First-principles data

When the reaction O-Al(OMe)2* + H2O → O-Al(OH)(OMe)* + MeOH (co-reactant's ligand exchange; following O-H* + Al(OMe)3 → O-Al(OMe)2* + MeOH; the grafted Al is bonded to one O and one OH of the surface) on α-cristobalite SiO2(101) at a hydroxyl coverage of 4.9 nm⁻² (one OH per silanol Si) (1.63 nm² supercell) is calculated with r²SCAN+rVV10 (remark: charges from the smooth valence density), the Bader charge of the reacting Al atom at the transition state is 2.48 e.